Relaxed structures from a DFT study of Ru(PF3)4 adsorbed on Al/Ru-terminated RuAl(110)

They can include metastable forms and reference structures, such as a clean host or a free molecule. Learned potentials proposed many of the starting structures, and made any amorphous part.

A slab (Al56F12P4Ru57), relaxed in rev-vdW-DF2 with the first 56 atoms held:
129
Lattice="14.6617 0 0 -4.8872 12.0953 0 0 0 25" pbc="T T F"
Al 3.665 0 6
Al 10.996 0 6
Ru 1.222 0.864 6
Ru 8.553 0.864 6
Al 6.109 1.728 6
Al 13.44 1.728 6
Ru 3.665 2.592 6
Ru 10.996 2.592 6
Al 1.222 3.456 6
Al 8.553 3.456 6
Ru -1.222 4.32 6
Ru 6.109 4.32 6
Al 3.665 5.184 6
Al 10.996 5.184 6
Ru 1.222 6.048 6
Ru 8.553 6.048 6
Al -1.222 6.912 6
Al 6.109 6.912 6
Ru 3.665 7.776 6
Ru 10.996 7.776 6
Al 1.222 8.639 6
Al 8.553 8.639 6
Ru -1.222 9.503 6
Ru 6.109 9.503 6
Al -3.665 10.367 6
Al 3.665 10.367 6
Ru 1.222 11.231 6
Ru 8.553 11.231 6
Al 0 0 8.116
Al 7.331 0 8.116
Ru 4.887 0.864 8.116
Ru 12.218 0.864 8.116
Al 2.444 1.728 8.116
Al 9.774 1.728 8.116
Ru 0 2.592 8.116
Ru 7.331 2.592 8.116
Al 4.887 3.456 8.116
Al 12.218 3.456 8.116
Ru 2.444 4.32 8.116
Ru 9.774 4.32 8.116
Al 0 5.184 8.116
Al 7.331 5.184 8.116
Ru -2.444 6.048 8.116
Ru 4.887 6.048 8.116
Al 2.444 6.912 8.116
Al 9.774 6.912 8.116
Ru 0 7.776 8.116
Ru 7.331 7.776 8.116
Al -2.444 8.639 8.116
Al 4.887 8.639 8.116
Ru 2.444 9.503 8.116
Ru 9.774 9.503 8.116
Al 0 10.367 8.116
Al 7.331 10.367 8.116
Ru -2.444 11.231 8.116
Ru 4.887 11.231 8.116
Al 3.653 0.008 10.205
Al 10.998 0.007 10.236
Ru 8.552 0.844 10.201
Ru 1.201 0.874 10.24
Al 6.108 1.726 10.196
Ru 3.662 2.607 10.203
Ru 11.007 2.585 10.23
Al 8.558 3.447 10.213
Al 1.218 3.451 10.237
Ru -1.215 4.309 10.23
Ru 6.119 4.323 10.207
Al 3.681 5.19 10.207
Al 11.002 5.177 10.208
Ru 1.241 6.038 10.202
Ru 8.559 6.044 10.213
Al -1.216 6.907 10.208
Al 6.117 6.919 10.193
Ru 3.666 7.777 10.206
Ru 11.001 7.772 10.213
Al 1.216 8.631 10.193
Al 8.554 8.646 10.203
Ru -1.226 9.504 10.212
Ru 6.097 9.514 10.206
Al -3.672 10.373 10.195
Al 3.65 10.362 10.206
Ru 1.209 11.226 10.207
Ru 8.546 11.251 10.24
Al 13.439 1.728 10.262
Ru 4.896 0.874 12.29
Al 2.465 1.689 12.306
Al 9.733 1.758 12.286
Ru 7.306 2.575 12.293
Al 12.245 3.423 12.332
Al 4.889 3.475 12.319
Ru 2.462 4.333 12.302
Ru 9.781 4.353 12.309
Al -0.016 5.226 12.289
Al 7.339 5.164 12.344
Ru 4.926 6.077 12.286
Ru 12.186 6.057 12.304
Al 2.461 6.896 12.329
Al 9.755 6.938 12.342
Ru 0.016 7.787 12.292
Ru 7.322 7.772 12.288
Al -2.425 8.63 12.343
Al 4.875 8.649 12.325
Ru 2.407 9.473 12.284
Ru 9.806 9.515 12.297
Al 7.366 10.338 12.312
Al -0.015 10.388 12.346
Ru -2.463 11.21 12.298
Ru 4.866 11.221 12.3
Al 2.438 12.072 12.324
Al 14.629 0.041 12.394
Ru 12.125 0.808 12.542
Ru 0.085 2.655 12.543
F 2.292 3.98 14.446
F 5.251 11.267 14.445
P 11.456 0.397 14.686
Ru 13.147 2.14 14.706
P 0.694 3.15 14.686
F 10.456 3.897 15.198
F 12.392 5.262 15.207
F 1.527 2.167 15.647
P 12.001 3.759 15.554
F 7.216 11.378 15.645
F 10.381 1.076 15.668
F 0.415 4.392 15.667
P 13.615 1.477 16.773
F 14.518 0.2 16.918
F 11.85 3.962 17.111
F 12.461 1.074 17.761
F -0.282 2.43 17.762

A slab (Al56F12P4Ru57), relaxed in rev-vdW-DF2 with the first 56 atoms held:
129
Lattice="14.6617 0 0 -4.8872 12.0953 0 0 0 25" pbc="T T F"
Al 3.665 0 6
Al 10.996 0 6
Ru 1.222 0.864 6
Ru 8.553 0.864 6
Al 6.109 1.728 6
Al 13.44 1.728 6
Ru 3.665 2.592 6
Ru 10.996 2.592 6
Al 1.222 3.456 6
Al 8.553 3.456 6
Ru -1.222 4.32 6
Ru 6.109 4.32 6
Al 3.665 5.184 6
Al 10.996 5.184 6
Ru 1.222 6.048 6
Ru 8.553 6.048 6
Al -1.222 6.912 6
Al 6.109 6.912 6
Ru 3.665 7.776 6
Ru 10.996 7.776 6
Al 1.222 8.639 6
Al 8.553 8.639 6
Ru -1.222 9.503 6
Ru 6.109 9.503 6
Al -3.665 10.367 6
Al 3.665 10.367 6
Ru 1.222 11.231 6
Ru 8.553 11.231 6
Al 0 0 8.116
Al 7.331 0 8.116
Ru 4.887 0.864 8.116
Ru 12.218 0.864 8.116
Al 2.444 1.728 8.116
Al 9.774 1.728 8.116
Ru 0 2.592 8.116
Ru 7.331 2.592 8.116
Al 4.887 3.456 8.116
Al 12.218 3.456 8.116
Ru 2.444 4.32 8.116
Ru 9.774 4.32 8.116
Al 0 5.184 8.116
Al 7.331 5.184 8.116
Ru -2.444 6.048 8.116
Ru 4.887 6.048 8.116
Al 2.444 6.912 8.116
Al 9.774 6.912 8.116
Ru 0 7.776 8.116
Ru 7.331 7.776 8.116
Al -2.444 8.639 8.116
Al 4.887 8.639 8.116
Ru 2.444 9.503 8.116
Ru 9.774 9.503 8.116
Al 0 10.367 8.116
Al 7.331 10.367 8.116
Ru -2.444 11.231 8.116
Ru 4.887 11.231 8.116
Al 10.998 0.002 10.196
Ru 1.243 0.854 10.24
Ru 8.553 0.884 10.201
Al 6.107 1.721 10.236
Al 13.452 1.72 10.205
Ru 3.672 2.572 10.24
Ru 11.009 2.598 10.207
Al 1.229 3.45 10.195
Al 8.568 3.461 10.207
Ru -1.218 4.319 10.212
Ru 6.12 4.309 10.206
Al 3.664 5.177 10.203
Al 11.002 5.192 10.193
Ru 8.552 6.046 10.206
Ru 1.217 6.052 10.213
Al -1.227 6.917 10.209
Al 6.1 6.904 10.193
Ru 3.659 7.779 10.213
Ru 10.977 7.785 10.202
Al 1.216 8.646 10.208
Al 8.537 8.633 10.208
Ru -1.229 9.514 10.229
Ru 6.099 9.5 10.207
Al -3.662 10.372 10.237
Al 3.66 10.376 10.214
Ru 1.212 11.239 10.23
Ru 8.556 11.216 10.203
Al 3.666 0 10.262
Al 14.641 0.039 12.307
Ru 12.21 0.854 12.29
Al 9.78 1.752 12.324
Ru 0.02 2.613 12.298
Ru 7.353 2.602 12.301
Al 12.233 3.435 12.346
Al 4.852 3.484 12.312
Ru 2.412 4.308 12.297
Ru 9.811 4.35 12.284
Al -0.019 5.193 12.343
Al 7.343 5.174 12.325
Ru 12.202 6.035 12.291
Ru 4.896 6.05 12.289
Al 2.463 6.885 12.341
Al 9.757 6.927 12.329
Ru 7.292 7.746 12.286
Ru 0.032 7.766 12.305
Al -2.427 8.597 12.288
Al 4.879 8.659 12.344
Ru 2.438 9.47 12.309
Ru 9.756 9.49 12.303
Al 7.329 10.348 12.32
Al -0.026 10.4 12.329
Ru 4.912 11.248 12.293
Al 2.486 12.065 12.285
Al 2.477 1.687 12.394
Ru 4.981 0.919 12.542
Ru -2.528 11.167 12.543
F 6.966 2.556 14.446
F 9.927 9.845 14.447
P 5.654 1.324 14.686
P -3.133 10.667 14.686
Ru -0.921 11.672 14.705
F -0.164 8.547 15.191
F 1.772 9.913 15.182
P 0.227 10.05 15.542
F 6.735 0.643 15.659
F 5.007 2.431 15.654
F -2.854 9.418 15.658
F -3.958 11.647 15.656
P 3.506 0.228 16.778
F 2.605 1.504 16.936
F 0.383 9.839 17.097
F 4.665 0.625 17.763
F -2.141 11.364 17.764

A slab (Al56F12P4Ru57), relaxed in rev-vdW-DF2 with the first 56 atoms held:
129
Lattice="14.6617 0 0 -4.8872 12.0953 0 0 0 25" pbc="T T F"
Al 3.665 0 6
Al 10.996 0 6
Ru 1.222 0.864 6
Ru 8.553 0.864 6
Al 6.109 1.728 6
Al 13.44 1.728 6
Ru 3.665 2.592 6
Ru 10.996 2.592 6
Al 1.222 3.456 6
Al 8.553 3.456 6
Ru -1.222 4.32 6
Ru 6.109 4.32 6
Al 3.665 5.184 6
Al 10.996 5.184 6
Ru 1.222 6.048 6
Ru 8.553 6.048 6
Al -1.222 6.912 6
Al 6.109 6.912 6
Ru 3.665 7.776 6
Ru 10.996 7.776 6
Al 1.222 8.639 6
Al 8.553 8.639 6
Ru -1.222 9.503 6
Ru 6.109 9.503 6
Al -3.665 10.367 6
Al 3.665 10.367 6
Ru 1.222 11.231 6
Ru 8.553 11.231 6
Al 0 0 8.116
Al 7.331 0 8.116
Ru 4.887 0.864 8.116
Ru 12.218 0.864 8.116
Al 2.444 1.728 8.116
Al 9.774 1.728 8.116
Ru 0 2.592 8.116
Ru 7.331 2.592 8.116
Al 4.887 3.456 8.116
Al 12.218 3.456 8.116
Ru 2.444 4.32 8.116
Ru 9.774 4.32 8.116
Al 0 5.184 8.116
Al 7.331 5.184 8.116
Ru -2.444 6.048 8.116
Ru 4.887 6.048 8.116
Al 2.444 6.912 8.116
Al 9.774 6.912 8.116
Ru 0 7.776 8.116
Ru 7.331 7.776 8.116
Al -2.444 8.639 8.116
Al 4.887 8.639 8.116
Ru 2.444 9.503 8.116
Ru 9.774 9.503 8.116
Al 0 10.367 8.116
Al 7.331 10.367 8.116
Ru -2.444 11.231 8.116
Ru 4.887 11.231 8.116
Al 3.658 0.003 10.21
Ru 1.206 0.872 10.199
Ru 8.547 0.86 10.209
Al 6.105 1.735 10.209
Al 13.427 1.721 10.202
Ru 3.664 2.604 10.243
Ru 10.99 2.588 10.211
Al 1.238 3.46 10.242
Al 8.544 3.452 10.194
Ru -1.205 4.303 10.196
Ru 6.102 4.327 10.241
Al 3.662 5.176 10.25
Al 11.017 5.181 10.187
Ru 1.24 6.035 10.244
Ru 8.564 6.049 10.246
Al -1.213 6.905 10.206
Al 6.107 6.902 10.196
Ru 3.664 7.759 10.232
Ru 11.005 7.774 10.216
Al 1.221 8.632 10.197
Al 8.576 8.646 10.184
Ru -1.225 9.501 10.213
Ru 6.122 9.504 10.209
Al -3.666 10.37 10.204
Al 3.664 10.36 10.201
Ru 1.217 11.233 10.209
Ru 8.546 11.235 10.204
Al 6.102 12.094 10.201
Ru 9.845 4.243 12.241
Ru 7.292 7.911 12.232
Ru 4.91 0.866 12.305
Ru 12.197 0.87 12.293
Al 2.459 1.69 12.299
Al 9.77 1.708 12.341
Ru -0.012 2.567 12.292
Ru 7.338 2.595 12.295
Al 12.249 3.457 12.306
Al -0.025 5.221 12.301
Al 7.376 5.203 12.343
Ru 12.194 6.054 12.285
Ru -0.001 7.803 12.299
Al 4.819 8.693 12.306
Ru 2.389 9.512 12.292
Ru 9.76 9.498 12.292
Al -0.034 10.387 12.342
Al 7.325 10.43 12.349
Ru -2.461 11.228 12.296
Ru 4.877 11.234 12.295
Al 2.446 12.092 12.341
Al 9.769 12.088 12.324
Al 4.874 3.492 12.375
Al 2.45 6.891 12.38
Al 9.754 6.924 12.384
Al -2.458 8.639 12.362
Ru 4.974 6.118 12.466
Ru 2.37 4.264 12.616
F 8.704 5.891 13.671
F 0.191 2.824 14.5
P 5.368 6.661 14.563
P 1.635 3.781 14.686
Ru 3.882 4.997 14.759
F 4.93 8.075 15.212
F 6.739 6.601 15.378
F 6.673 3.536 15.483
F 4.854 2.018 15.609
F 0.747 4.775 15.583
F 2.06 2.688 15.783
P 5.123 3.562 15.806
F 2.192 7.031 16.62
P 3.185 5.814 16.689
F 5.248 3.557 17.377
F 4.262 6.452 17.644
F 2.452 4.947 17.774

A slab (Al56F12P4Ru57), relaxed in rev-vdW-DF2 with the first 56 atoms held:
129
Lattice="14.6617 0 0 -4.8872 12.0953 0 0 0 25" pbc="T T F"
Al 3.665 0 6
Al 10.996 0 6
Ru 1.222 0.864 6
Ru 8.553 0.864 6
Al 6.109 1.728 6
Al 13.44 1.728 6
Ru 3.665 2.592 6
Ru 10.996 2.592 6
Al 1.222 3.456 6
Al 8.553 3.456 6
Ru -1.222 4.32 6
Ru 6.109 4.32 6
Al 3.665 5.184 6
Al 10.996 5.184 6
Ru 1.222 6.048 6
Ru 8.553 6.048 6
Al -1.222 6.912 6
Al 6.109 6.912 6
Ru 3.665 7.776 6
Ru 10.996 7.776 6
Al 1.222 8.639 6
Al 8.553 8.639 6
Ru -1.222 9.503 6
Ru 6.109 9.503 6
Al -3.665 10.367 6
Al 3.665 10.367 6
Ru 1.222 11.231 6
Ru 8.553 11.231 6
Al 0 0 8.116
Al 7.331 0 8.116
Ru 4.887 0.864 8.116
Ru 12.218 0.864 8.116
Al 2.444 1.728 8.116
Al 9.774 1.728 8.116
Ru 0 2.592 8.116
Ru 7.331 2.592 8.116
Al 4.887 3.456 8.116
Al 12.218 3.456 8.116
Ru 2.444 4.32 8.116
Ru 9.774 4.32 8.116
Al 0 5.184 8.116
Al 7.331 5.184 8.116
Ru -2.444 6.048 8.116
Ru 4.887 6.048 8.116
Al 2.444 6.912 8.116
Al 9.774 6.912 8.116
Ru 0 7.776 8.116
Ru 7.331 7.776 8.116
Al -2.444 8.639 8.116
Al 4.887 8.639 8.116
Ru 2.444 9.503 8.116
Ru 9.774 9.503 8.116
Al 0 10.367 8.116
Al 7.331 10.367 8.116
Ru -2.444 11.231 8.116
Ru 4.887 11.231 8.116
Al 3.667 0.007 10.203
Ru 1.21 0.875 10.206
Ru 8.549 0.864 10.212
Al 6.102 1.734 10.195
Al 13.424 1.722 10.206
Ru 3.659 2.612 10.24
Ru 10.983 2.586 10.207
Al 1.224 3.462 10.236
Al 8.541 3.464 10.205
Ru -1.222 4.299 10.201
Ru 6.088 4.329 10.24
Al 10.995 5.182 10.196
Ru 1.232 6.04 10.23
Ru 8.549 6.063 10.203
Al -1.216 6.903 10.213
Al 6.105 6.907 10.237
Ru 3.673 7.765 10.23
Ru 11.007 7.779 10.207
Al 1.228 8.632 10.207
Al 8.569 8.646 10.207
Ru -1.215 9.5 10.213
Ru 6.128 9.493 10.202
Al -3.657 10.374 10.193
Al 3.671 10.362 10.208
Ru 1.227 11.227 10.213
Ru 8.554 11.232 10.206
Al 6.103 12.087 10.193
Al 3.665 5.184 10.262
Al 14.649 0.009 12.325
Ru 12.182 0.833 12.284
Ru 4.919 0.875 12.297
Al 2.479 1.698 12.312
Al 9.76 1.748 12.346
Ru -0.021 2.581 12.3
Ru 7.311 2.57 12.298
Al 12.212 3.432 12.324
Ru 9.784 4.329 12.29
Al 7.352 5.144 12.306
Al -0.041 5.214 12.286
Ru 12.194 6.03 12.293
Al 2.471 6.878 12.333
Al 9.777 6.93 12.319
Ru 0.007 7.808 12.308
Ru 7.35 7.789 12.302
Al -2.435 8.619 12.345
Al 4.871 8.681 12.289
Ru 2.411 9.512 12.304
Ru 9.814 9.532 12.286
Al -0.019 10.393 12.342
Al 7.348 10.352 12.329
Ru -2.452 11.228 12.288
Ru 4.903 11.243 12.292
Al 2.463 12.085 12.343
Al 4.855 3.496 12.394
Ru 2.35 4.263 12.542
Ru 4.973 6.111 12.543
F 0.364 2.626 14.445
F 7.18 7.435 14.446
P 1.684 3.85 14.686
Ru 3.376 5.591 14.706
P 5.584 6.603 14.686
F 0.685 7.346 15.205
F 2.62 8.712 15.213
F 2.332 2.732 15.642
F 6.419 5.62 15.644
P 2.231 7.208 15.559
F 0.61 4.527 15.671
F 5.305 7.843 15.669
P 3.847 4.924 16.771
F 4.75 3.647 16.912
F 2.082 7.41 17.116
F 2.694 4.519 17.76
F 4.614 5.875 17.761
